When a nanosheet of silicon carbide is calculated with GGA-PBEsol, the ionization potential is 5.1 eV. We ran r²SCAN on La6As2P3Se (P-1) and found that its density of states within about 0.4 eV of the Fermi level is 0.224 states/eV per atom. When monoclinic Li$_2$PdZnO$_4$ (No. 10) is calculated with GGA-PBEsol, the bulk modulus is 118 GPa. We ran vdW-DF-C09 on a (100)-oriented surface of orthorhombic Y$_2$ZrCo$_2$ (No. 71) (7.5 Å film) and found that its work function is 2.6 eV.